Simulation summary

Task: estimate the WC result for Nb₂Si₆Ta (C222, no. 21) (remark: doubtful: it includes the strain energy of another functional's geometry).
Answer: formation energy -0.6 eV/atom

Q: What does DFT-PBEsol give for ThZr2O6 (C2/m)?
A: The formation energy is -3.6 eV/atom.

Task: estimate the DFT-PBEsol result for K2InGaTe4 (I-4).
Answer: formation energy -0.6 eV/atom

Q: What does PET-OMat-S (machine-learned potential) give for Sn2CdTeS2 (Cmcm)?
A: The formation energy is -0.3 eV/atom.

Q: What does PET-OMat-S (machine-learned potential) give for CoTi₄Zn₃ (P4/mmm, no. 123)?
A: The formation energy is -0.2 eV/atom.

Q: What does DFT-HSE06 give for CInZr₃ (Pm3̄m, no. 221)?
A: The formation energy is -0.7 eV/atom.

Task: estimate the BEEF-vdW result for Bi₂P₂STe (Pmn2₁, no. 31) (remark: doubtful: it includes the strain energy of another functional's geometry).
Answer: formation energy 0.0 eV/atom

Task: estimate the DFT (LDA) result for Cu₃Ga₈Ge₄ (C2, no. 5) (remark: doubtful: it includes the strain energy of another functional's geometry).
Answer: formation energy 0.0 eV/atom

Task: estimate the DFT-r2SCAN result for Cd₂HgSSe₂ (P3m1, no. 156).
Answer: formation energy -0.6 eV/atom

Q: What does r2SCAN+D3(BJ)-ATM give for Rb2PdO2 (Immm)?
A: The formation energy is -1.2 eV/atom.

Q: What does DFT-PBEsol give for As₄Mn₇ (P6̄m2, no. 187)?
A: The formation energy is -0.2 eV/atom.

Task: estimate the HSE06+D3(BJ) result for an atomically thin sheet of S₃SeTaW (Pm, no. 6) (1 monolayer) (remark: doubtful: it includes the strain energy of another functional's geometry).
Answer: formation energy -0.9 eV/atom

Q: What does WC give for Rb2Ni3S4 (Fmmm) (remark: doubtful: it includes the strain energy of another functional's geometry)?
A: The formation energy is -0.8 eV/atom.

Task: estimate the PET-MAD-S 1.6 (machine-learned potential) result for CCdN₂ (R3̄m, no. 166).
Answer: formation energy -0.1 eV/atom

Task: estimate the DFT-r2SCAN result for InTi₂ (Cmcm, no. 63).
Answer: formation energy -0.2 eV/atom

Q: What does MS-B86bl give for ReS₂Se₂W (Cm, no. 8) (remark: doubtful: it includes the strain energy of another functional's geometry)?
A: The formation energy is -0.3 eV/atom.